Crystal & Case & Method & Remark & Quadrupole coupling C_Q of ⁶⁷Zn [MHz] \\
\hline
amorphous InGaZnO4 of low density (5.24 g/cm³) & Zn atom (bonded to 4 O; 3.43 Å from the defect) at an O vacancy holding two H (charge +2; as one H on metal and a hydroxyl; the missing O was bonded to 2 Ga and 1 Zn; nearest metals Ga at 1.7 Å, Ga at 1.9 Å, In at 4.0 Å, Ga at 4.0 Å and Zn at 4.2 Å) & HSE06 on r²SCAN geometries & such values missed their lab check; a learned potential made the glass & 23.4 \\